Calculated properties

ωB97M-V//ωB97X-D3(BJ) gives the reaction HfH3(SH)(g) + e⁻ → HfH3(g) + SH⁻(g) (remark: not checked against measurements) a 0 K thermochemical threshold energy of 2.07 eV. transition-state theory on r²SCAN+rVV10 gives tetrakis(dimethylamido)hafnium adsorbed on a full inhibitor layer of butanethiol (bound by BuSH → C4H9S* + ½ H2; 5.6 per nm²), less one molecule per cell, on bare Cu(110) (1.08 nm² cell) (remark: not checked against measurements; with estimated vibrations) an E_a(molecular desorption, 250 °C) in the Arrhenius rate law of 0.69 eV, a log10 A (s⁻¹), molecular desorption, 250 °C of 19.1, a 150 °C rate constant for desorption as the intact molecule, as log10(k/s⁻¹) of 10.9 and a 250 °C rate constant for desorption as the intact molecule, as log10(k/s⁻¹) of 12.5. HSE gives an O atom (bonded to 2 Si at 1.62 to 1.63 Å with an angle of 125°; 6.1 Å into the amorphous SiO2 from the interface) in a stack of nitrided SiO2 on 4H-SiC(11-20) (remark: one small model of the interface) a ground-state IAO charge of O of -0.93 e. PBE0-D3(BJ)//ωB97X-D3(BJ) predicts that the gas-phase dissociation WCp(CO)2(NO) → WCp(CO)2 + NO (remark: not checked against measurements; a ground state's spin is unsure) has a bond dissociation energy (BDE) at 0 K of 4.14 eV. ωB97M-V//ωB97X-D3(BJ) predicts that the gas-phase dissociative electron attachment e⁻ + InMe2(OH) → InMe(OH)⁻ + CH3 (remark: not checked against measurements) has a 0 K thermochemical threshold energy of 1.02 eV. HSE06 on r²SCAN geometries gives an O atom (bonded to 2 In, 1 Ga and 1 Zn; 3.14 Å from the defect) at an O vacancy holding one H (charge +1; as H on metal; the missing O was bonded to 3 In; nearest metals In at 1.9 Å, In at 2.2 Å, In at 2.3 Å, Ga at 2.9 Å and Ga at 3.5 Å) in amorphous InGaZnO4 (cooled at 3 K/ps) (remark: such values missed their lab check; a learned potential made the glass) a NQCC C_Q for ¹⁷O of 1.74 MHz. DD-PBE0 on HSE06 geometries predicts that the silicon–vacancy complex (Si_{N}–Va_{N}) in beta-Si3N4 (charge -1, spin 1/2, on the N site with 3 Si at a mean 1.74 Å and the N site with 3 Si at a mean 1.74 Å, about C1 symmetry, nucleus: Si with 3 N at 1.74 to 1.78 Å and 1 Si at 2.21 Å, 4.73 Å from the atom with the most spin) (remark: this charge is never the stable one) has a Voronoi spin population of the atom of 0.107 electrons. r²SCAN-D4//PBE0-D3(BJ) gives the gas-phase reaction Si(SiH3)(NMe2)3 → Si(SiH3)(NMe2)2 + NMe2 (remark: not checked against measurements) a bond dissociation enthalpy at 298 K of 349.0 kJ/mol. PBEsol on rescaled r²SCAN geometries predicts that a free-standing 0.62 nm diameter [2-1-10] nanowire of Ru (P63/mmc) (6 atoms per repeat) (remark: functionals differ widely on its moments) has a largest local magnetic moment on any atom of 0.21 μB, a lowest signed atom-resolved magnetic moment (positive along the largest moment) of -0.05 μB and a Σμ_i over all atoms in the 6-atom cell of 0.87 μB. r²SCAN gives monoclinic (P21/c) HfO2 with N on 3.12% of the anion sites and compensating vacancies on 1.56% of the O sites (clamped to the polar phase's (001) plane at +2% biaxial strain, in its own lowest orientation, Hf32O61N2 cell) (remark: not checked against measurements) a shortest lattice parameter of the pseudocubic cell of 5.133 Å, a pseudocubic lattice parameter b_pc, with a_pc ≤ b_pc ≤ c_pc of 5.134 Å and a longest edge of the pseudocubic cell of 5.347 Å. ωB97X-D3(BJ) predicts that gaseous CrMe⁺ (quintet, cation of: methylchromium) has a Cr Hirshfeld charge of 1.02 e, a Hirshfeld partial charge on the methyl (Me) ligand of -0.02 e, a Hirshfeld spin density on Cr of 4.14 and a net Hirshfeld spin population (α − β) on Me of -0.14. r²SCAN gives one impact of a neutral 30 eV Ar atom on graphite(0001) slab (incident along the normal, aimed at a point 0.1 Å from the highest C atom, on a line that passes 0.10 Å from C at the top and 1.36 Å from C at the top, slab at 0 K, at the moment of the greatest force on the projectile) (remark: not checked against measurements; one trajectory, not a mean) an E_pot relative to the resting slab plus the isolated projectile of 15.48 eV. B2GP-PLYP-D3(BJ)//ωB97X-D3(BJ) gives the gas-phase ion-pair formation e⁻ + NbO(OMe) → NbO⁺ + OCH3⁻ + e⁻ (remark: not checked against measurements) a 0 K thermochemical threshold energy of 9.87 eV. LC-ωPBE-D3(BJ)/SMD//B3LYP-D4 predicts that the aqueous cleavage of the Ge-O bond of Ge(OH)3-OH by HF with H3O⁺ (3 further explicit waters, etchant at 1 mol/L, its parts already together, associative path) (remark: this method missed its lab check) has a Gibbs energy ΔG of the post-reactive complex relative to the reactants at infinite separation (25 °C) of 19.1 kJ/mol. ωB97M-V//ωB97X-D3(BJ) predicts that the dissociative attachment process e + ReO2(NH2) → O⁻ + ReO(NH2) in the gas phase (remark: not checked against measurements) has a 0 K thermochemical threshold energy of 5.58 eV. r²SCAN+rVV10 on rescaled rev-vdW-DF2 geometries predicts that one Nb-for-Si substitution 2.5 Å deep in tetragonal MoSi2(112) with Si termination (remark: the same calculation in rev-vdW-DF2 missed its lab check on pure metals) has a reaction energy ΔE for host + Nb(s) → Nb-substituted host + Si(s) of 1.34 eV and an impurity segregation energy, E(this site) − E(same site type 4.4 Å deep) of -0.33 eV. CCSD(T)//PBE0-D3(BJ) predicts that the gas-phase reaction Mg(acac)2(NMe3) → Mg(acac)2 + NMe3 (acac: acetylacetonato) (remark: not checked against measurements) has a bond dissociation enthalpy at 298 K of 69.7 kJ/mol. scalar-relativistic r²SCAN predicts that an isolated neutral V–Cd atom pair (for the lowest-energy unrestricted determinant found) has a N↑ − N↓ at 1.3 Å separation of 5, a N↑ − N↓ at 1.4 Å separation of 5, a N↑ − N↓ at 1.5 Å separation of 5, a N↑ − N↓ at 1.6 Å separation of 5, a N↑ − N↓ at 1.8 Å separation of 5 and a N↑ − N↓ at 2 Å separation of 5. ωB97M-V/SMD//B3LYP-D4 with no outer waters gives the aqueous conversion of [Co(C2O4)(OH)(H2O)3]⁻ (octahedral, quartet, ligand bound by 2 carboxyl O) to [Co(C2O4)(OH)(H2O)]⁻ (tetrahedral, quartet, ligand bound by 2 carboxyl O) (balanced by liquid water; ligand, in any protonation state: oxalate) (remark: not checked against measurements) a standard Gibbs free energy change at 25 °C of 10.3 kJ/mol. scalar-relativistic LDA predicts that an isolated neutral Rh–Pb atom pair (most stable electronic state found, E = 0 for the dissociated atoms) (remark: not checked against measurements; lacks spin-orbit coupling, which matters here) has an energy relative to the separated atoms at R = 1.8 Å of 3.971 eV, an energy relative to the separated atoms at R = 2 Å of -1.883 eV, an energy relative to the separated atoms at R = 2.2 Å of -3.985 eV and an energy relative to the separated atoms at R = 2.4 Å of -4.419 eV. transition-state theory on rev-vdW-DF2//r²SCAN+rVV10 predicts that the reaction Mo(PhEt)2 → Mo(PhEt)* + PhEt (with further changes of bonds; Mo(PhEt)2 = bis(ethylbenzene)molybdenum) on Si(100)-(2×1) with two H per dimer, one on each dimer atom (1.18 nm² supercell, gas pressure 10 Pa) (remark: this method missed its lab check on sticking probabilities; a lower path may exist; a structure isn't fully relaxed; an electron probably moves on adsorption; crowded by its periodic images; from a constrained structure, not a true saddle; other bonds change too; with estimated vibrations) has a log10 of the net rate per site in s⁻¹ at 150 °C, ignoring competing reactions of -17.5, a log10 of the net rate per site in s⁻¹ at 250 °C, ignoring competing reactions of -14.5, a log10 of the net rate per site in s⁻¹ at 350 °C, ignoring competing reactions of -12.4 and a log10 of the net rate per site in s⁻¹ at 450 °C, ignoring competing reactions of -10.8. HSE predicts that a Ga vacancy near the interface of Al2O3 on GaN(0001) (0.8 Å inside GaN from its Ga-polar (0001) interface with Al2O3 (interface 1), bonded to 3 N and 1 O) (remark: one site in one model; the defect moves or rebonds away from this site; includes a wider rearrangement of the stack; not converged with the cell's size; this method missed its lab check) has an effective electron correlation energy, U_eff, of the defect in charge state +3 of 1.35 eV and an effective electron correlation energy, U_eff, of the defect in charge state +2 of 0.39 eV. rev-vdW-DF2 gives the reaction Cu(hfac)2* → Cu(hfac)* + hfac* on Al-terminated θ-CuAl2(001) precovered with 1.1 hfac per nm² (1.83 nm² cell, hfac: hexafluoroacetylacetonate) (remark: this method missed its lab check on clean surfaces' barriers; the layer rearranges into a higher form than its reference, and a lower one may exist; only an estimate, as no saddle converged) an E_a,app (from the gas-phase reactant) of -5.60 eV and a change in transition-state energy from the clean surface, with both energies relative to the gas of 0.20 eV. r²SCAN with spin–orbit coupling + Boltzmann transport with a constant mean free path predicts that PdNb2S6 (C2/m) (r2SCAN-relaxed structure, b < c < a) (remark: not checked against measurements; without dispersion, so weakly bound layers or chains may lie too far apart; it has a gap, or nearly one, in some functional, so may be no metal) has a three-axis-averaged transverse orbital Δρ/ρ(0) at Bℓ = 100 T nm (ℓ the mean free path) of 2.3 %, a three-axis-averaged transverse orbital Δρ/ρ(0) at Bℓ = 1000 T nm (ℓ the mean free path) of 55 %, a relative resistivity change from orbital motion in a longitudinal magnetic field, averaged over three axes at Bℓ = 100 T nm of 2.9 % and a relative resistivity change from orbital motion in a longitudinal magnetic field, averaged over three axes at Bℓ = 1000 T nm of 49 %.